Simulation summary

Ti₄Si₂N₇ (space group #164) / r²SCAN / mean atomic volume 10.0 Å^3/atom
SnGe2Si5 (space group R-3m), temperature: 300 / HSE06 (remark: k-mesh untested) / HSE06-BTE average κ_lat at 300 K with no isotope scattering 41.41 W/m-K
RuBiSe (space group #14), temperature: 300 / Boltzmann equation in PET-MAD, on a structure that the potential relaxed and DFT didn't / mean lattice thermal conductivity κ_L at 300 K (BTE, machine learning potential) 11.45 W/m-K / lattice thermal conductivity (LTC) along the highest-LTC direction, MLFF-based BTE, 300 K 11.82 W/m-K / smallest principal value of the MLIP-based BTE lattice thermal conductivity tensor at 300 K 11.11 W/m-K / max/min LTC anisotropy at 300 K (MLIP-BTE) 1.06 / directionally averaged lattice thermal conductivity κ_L of the isotopically pure crystal at 300 K from the phonon BTE with an ML potential 11.70 W/m-K / avg. phonon linewidth/frequency (300 K, BTE, ML potential) 0.42 %
c-boron nitride, temperature: 300 / HSE06 / largest eigenvalue of the κ_l tensor at 300 K (HSE06 + BTE) 971.39 W/m-K / HSE06-BTE average κ_lat at 300 K with no isotope scattering 2143.15 W/m-K / four-phonon scattering rate normalized to the total rate for heat-carrying phonons at 300 K (BTE at the HSE06 level) 0.5 % / phonon mean free path at which the normalized cumulative κ_L reaches 0.5 (BTE with HSE06, T = 300 K) 383.5 nm / lattice thermal conductivity κ_a at 300 K (Boltzmann transport, HSE06 hybrid functional) 971.39 W/m-K / lattice thermal conductivity along the b axis at 300 K from the Boltzmann transport equation with HSE06 971.39 W/m-K; vs expt.: thermal conductivity = 6 W/(cm K) (cubic, 300 K)
manganese titanate-II / r²SCAN+U / magnetic moment 0.00 μB/atom
Mo₃B₂S₉ (space group #189) / DD-r²SCANH with spin-orbit coupling / DD-r²SCANH E_g(min. direct) − E_g(fundamental) 0.00 eV
AlTaSi (space group #63) / r²SCAN / mean atomic volume 15.2 Å^3/atom
AlHg₂RbTe₄ (space group #152) / r²SCAN / ρ_calc 5.70 g cm⁻³ / E_hull (compound itself excluded from the hull) 18 meV atom⁻¹ / E_coh 2.37 eV/atom